First-principles data

DFT-LDA gives a sheet of WTiTe2Se2 (remark: doubtful: it includes the strain energy of another functional's geometry) a ΔE_mix vs. isostructural 2D WTiTe₄ and 2D WTiSe₄ of -15.40 meV per atom.